Computed values

Calculations on orthorhombic TaNb2C3 (Immm) with PET-OMAD-S (machine-learned potential) yield an enthalpy of formation of -0.65 eV/atom.
Calculations on InGa5N6 (Cm) with MACE-MPA-0 (machine-learned potential) yield an enthalpy of formation of -0.42 eV/atom.
Calculations on cubic Cs4Sn3PbBr12 (Im-3m) with PBEsol yield an enthalpy of formation of -1.38 eV/atom.
With PET-OMat-S (machine-learned potential), we obtain for tetragonal WGeSi (I4mm) an enthalpy of formation of -0.09 eV/atom.
Calculations on KF (Fm-3m) with WC (remark: doubtful: it includes the strain energy of another functional's geometry) yield an enthalpy of formation of -2.70 eV/atom. In the lab, it shows a formation enthalpy of -567.3 kJ/mol (298 K).
With PBE+D3(BJ), we obtain for a 2D form of monoclinic TiMo3Te8 (Pm) (thickness 1 layer) an enthalpy of formation of -0.25 eV/atom.
Calculations on Fe3CoNi2 (Pmmm) with PET-OMat-S (machine-learned potential) yield an enthalpy of formation of -0.02 eV/atom.
With r²SCAN, we obtain for NbV3Se8 (C2/m) an enthalpy of formation of -0.80 eV/atom.
Calculations on BN (F-43m) with RPBE (remark: doubtful: it includes the strain energy of another functional's geometry) yield an enthalpy of formation of -1.00 eV/atom. As measured, BN (F-43m) has a formation enthalpy of -266.8 kJ/mol (cubic (c-BN), 298 K, fluorine combustion calorimetry).
With rev-vdW-DF2, we obtain for rhombohedral LaIr3 (R-3m) an enthalpy of formation of -0.46 eV/atom.
Calculations on InGa3O6 (R3) with PBEsol yield an enthalpy of formation of -1.83 eV/atom.
Calculations on monoclinic CoNi4Si10 (C2/m) with PBE yield an enthalpy of formation of -0.39 eV/atom.
With LDA, we obtain for trigonal ZrSSe (P3m1) an enthalpy of formation of -1.52 eV/atom.
Calculations on cubic TiMoRe2 (Fm-3m) with PET-OMat-S (machine-learned potential) yield an enthalpy of formation of -0.30 eV/atom.
Calculations on orthorhombic Ti2VCN2 (Immm) with PET-OMat-S (machine-learned potential) yield an enthalpy of formation of -1.28 eV/atom.
With PBE, we obtain for alpha-Pt2Si (remark: doubtful: it includes the strain energy of another functional's geometry) an enthalpy of formation of -0.71 eV/atom. Experimentally, it has a formation enthalpy of -213 kJ/mol (298 K).